According to PBEsol, a two-dimensional crystal of HfSnS₄ has a VBM depth below vacuum of 6.52 eV.

At the HSE06 level, the (100) surface of orthorhombic manganese(II) selenite (MnSeO₃) (space group Pnma) (film thickness 9.0 Å) (remark: not the ground state) shows a VBM depth below vacuum of 6.95 eV.

At the HSE06+D3(BJ) level, the (112̄0) surface of rhombohedral AgBiAsI (space group R3m) (film thickness 12.5 Å) (remark: doubtful: the cells may differ in a second way, such as a distortion that only some of them made, so their differences needn't come from the stated change) shows a VBM depth below vacuum of 5.35 eV.

According to PBE, a (111) film of Li2Te (about 11 Å thick, with Cu for the outermost Li) has a VBM depth below vacuum of 4.98 eV.